DFT results

LDA predicts that a film, in (110) orientation, of ZnGeAs2 (thickness: approx. 8 Å) has an electron affinity of 4.79 eV.
LDA gives a 2D form of TiSn2S6 in #12 (2-layer) an electron affinity of 6.18 eV.
LDA gives the (001) surface of low cristobalite (SiO2) (5.3 Å thick film) an electron affinity of 4.92 eV. Measurements on SiO2 (phase not stated) find an electron affinity of 0.9 eV.
PBEsol predicts that Al4SiO8 (001) in #12 (14.8 Å thick film) has an electron affinity of 3.95 eV.
LDA gives a 2D form of GeS an electron affinity of 3.54 eV.
r2SCAN+rVV10 predicts that a sheet of MgPbO2 in P4mm (4 layers) (remark: doubtful) has an electron affinity of 2.77 eV.
HSE06@PBE gives the (110) surface of chalcopyrite AgGaS2 in I-42d (7.9 Å film) an electron affinity of 3.88 eV.
PBE+D3(BJ) gives a 2D form of Bi2Te3 in #166 (1 layer thick) an electron affinity of 4.31 eV. Measurements on Bi2Te3 (R-3m) find an electron affinity of 5.2 eV.
r2SCAN+rVV10 predicts that MgCd2Te3 (010) in #44 (13.7 Å thick film) has an electron affinity of 3.74 eV.
r2SCAN gives Sn2CGe (100) in #31 (3.9 Å thick film) an electron affinity of 3.81 eV.
PBE0@PBE predicts that the (100) surface of Y2Si3N4O3 in P-421m (3.8 Å film) has an electron affinity of 1.70 eV.
r2SCAN gives a film, in (11-20) orientation, of CdZnO2 (with a thickness of about 8 Å, orientation given in the ordered crystal's own axes) an electron affinity of 4.82 eV.